Computed values

According to r2SCAN, PtAl8 (I4/mmm) has a mean Bader charge (Pt) of -3.50 e and a mean Bader charge (Al) of 0.44 e.
According to r2SCAN, cubic RbMgF3 has a field gradient Vzz (Rb) of 0.00 ×10²¹ V/m², a field gradient Vzz (Mg) of 0.00 ×10²¹ V/m², a field gradient Vzz (F) of 5.51 ×10²¹ V/m² and a field gradient's asymmetry (F) of 0.00.
At the r2SCAN level, LuNiPb (P-62m) shows a states at Fermi level with spin-orbit coupling of 0.34 per eV per atom.
According to r²SCAN+rVV10, K4Y3InS8 (R-3m) has an energy above hull of 23 meV/atom, a cohesive energy of 4.67 eV/atom and a density of 3.29 g/cm³.
According to r²SCAN+rVV10, Sr3Ge2As4 (C2/c) has a mean electron effective mass of 0.52 m_e.
At the r2SCAN level, K3Cr(CN)6 (P21/c) shows a magnetisation of 0.11 T.
At the r2SCAN level, ScNbRh2 (P4/mmm) shows a states at the Fermi level of 0.76 per eV per atom.
According to r²SCAN+rVV10, ZnIn2Se4 (Fd-3m) has a nearest neighbours (Zn–Se) of 2.48 Å and a nearest neighbours (In–Se) of 2.74 Å.
At the r2SCAN level, Sr6Mg2N (Fm-3m) shows a formation energy of -0.26 eV/atom.
According to r²SCAN+U+rVV10, CsLiFeCl4 (P-1) has a hole mass (at 3° from a) of 38 m_e.
According to r2SCAN, Ce2Fe17C3 (R-3m) has a plasma frequency of 1.85 eV, a rms Fermi velocity of 1.59 ×10⁵ m/s, a resistivity times mean free path of 26.7 ×10⁻¹⁶ Ω m², a lowest plasma frequency of 1.80 eV, a highest plasma frequency of 1.95 eV and a resistivity times mean free path along best axis of 25.8 ×10⁻¹⁶ Ω m².
At the r²SCAN + SOC level, (H3O)2ZrF6 (C2/c) shows a valence spin splitting of 0.00 meV, a valence spin splitting coefficient α of 0.00 eV Å, a conduction spin splitting of 0.00 meV and a conduction spin splitting coefficient α of 0.00 eV Å.
According to r²SCAN+U, Ba2EuPuO6 (P21/c) has a mean Bader charge (Ba) of 1.57 e, a mean Bader charge (Eu) of 2.05 e, a mean Bader charge (Pu) of 2.56 e and a mean Bader charge (O) of -1.29 e.
At the r2SCAN level, L21 Ru2FeSi shows a magnetisation of 0.94 T and a spin polarisation at Fermi level of 80 %.
At the r2SCAN level, ZrFe2P2 (P-3m1) shows an interband ε2 (0.5 eV) of 53, an interband ε2 (0.75 eV) of 38, an interband ε2 (1 eV) of 30, an interband ε2 (1.25 eV) of 26, an interband ε2 (1.5 eV) of 25 and an interband ε2 (2 eV) of 15.
At the r2SCAN level, Zr3MnB7 (Cmcm) shows a resistivity times mean free path along worst axis of 26.6 ×10⁻¹⁶ Ω m² and a spin polarisation of current of 7 %.
At the r²SCAN+U level, Sr2La6Cu3TiO16 (Cmmm) shows a formation energy of -3.03 eV/atom.
At the r2SCAN level, LaAg(SO4)2 (P-1) shows a bulk modulus of 75 GPa.
According to r²SCAN+U, MgCrP2O7 (P-1) has an electrons per atom (filled shells, Cr 3d) of 4.4, a band centre from the valence band top (filled shells, Cr 3d) of -1.32 eV, an electrons per atom (filled shells, P 3p) of 1.0, a band centre from the valence band top (filled shells, P 3p) of -7.40 eV, an electrons per atom (filled shells, O 2p) of 4.9 and a band centre from the valence band top (filled shells, O 2p) of -5.27 eV.
At the r2SCAN level, Y2MgRh3 (P-3m1) shows an interband ε2 (0.5 eV) of 58, an interband ε2 (0.75 eV) of 50, an interband ε2 (1 eV) of 41, an interband ε2 (1.25 eV) of 28, an interband ε2 (1.5 eV) of 19 and an interband ε2 (2 eV) of 12.
At the r2SCAN level, GaZrSe (I4/mmm) shows a mean Bader charge (Ga) of -0.55 e, a mean Bader charge (Zr) of 1.66 e and a mean Bader charge (Se) of -1.11 e.
According to r²SCAN+U, U2O5 (C2/c) has a sizes of spin moments (with spin-orbit coupling, U) of 0.79 μB.
According to r2SCAN, YCuIn (P63/mmc) has an interband ε2 (3 eV) of 7.1 and an interband ε2 (5 eV) of 7.8.
At the HSE06 level, Sr3Cu2TaO9 (P-3m1) shows a sizes of the largest moments within atomic spheres (Cu) of 0.88 μB.
At the r2SCAN level, W3CoB4 (Pmm2) shows a states at the Fermi level per eV per atom of its element (W 5d) of 0.53, a states at the Fermi level per eV per atom of its element (Co 3d) of 0.72 and a states at the Fermi level per eV per atom of its element (B 2p) of 0.079.
At the HSE06 level, K2LiScCl6 (P21/c) shows a computed least direct gap of 5.54 eV and a computed band gap with spin-orbit coupling of 5.53 eV.
According to r2SCAN, Sr3MgAl8 (R3m) has a volume of 22.4 Å³/atom.
According to r²SCAN+rVV10, KPuS2 (R-3m) has an energy above hull of 0.0 meV/atom, a cohesive energy of 4.67 eV/atom, a density of 5.38 g/cm³ and a formation energy with spin-orbit coupling of -1.957 eV/atom.
According to r²SCAN+rVV10, C4H6AgN3O5 (Pnma) has an electron density of states mass of 5.9 m_e, an effective density of conduction states at 300 K of 3.6e+20 per cm³, a distance to the next conduction band of 0.00 eV, a hole mass of 8.9 m_e, a hole density of states mass of 15 m_e and an effective density of valence states at 300 K of 1.5e+21 per cm³.
According to r²SCAN+rVV10, CsTmCoS3 (Cmcm) has an elastic constant (C44) of 13.0 GPa, an elastic constant (C55) of 28.1 GPa and an elastic constant (C66) of 19.6 GPa.
At the HSE06 level, Tl5PuSe4 (C2/m) shows a computed band gap of 0.72 eV.
At the r²SCAN shifted to the HSE06 gap level, Ba2ScTaS6 (R-3m) shows a computed onset above band gap of 0.53 eV, an onset of direct absorption at 10 per μm of 1.95 eV, a direct absorption at 589 nm of 17 per μm and an efficiency of an ideal solar cell 0.5 μm thick by direct absorption of 19.6 %.